An O atom (bonded to 1 In, 1 Ga and 1 Zn; 3.16 Å from the defect) at an O vacancy holding one H (charge +1; as H on metal; the missing O was bonded to 3 In; nearest metals In at 2.1 Å, In at 2.1 Å, In at 2.2 Å, Zn at 2.9 Å and Ga at 3.4 Å) in amorphous InGaZnO₄ generated with a cooling rate of 3 K/ps was studied in r2SCAN (remark: not checked against measurements; a learned potential made the glass; without the cell's charged background, about 0.2 eV higher per unit of positive charge; with the core hole its sign may differ), where its O 1s binding energy shift without final-state effects, relative to the O average in the defect-free film equals -0.12 eV and its initial-state ΔBE(O 1s) vs. the same atom without the defect equals 0.18 eV.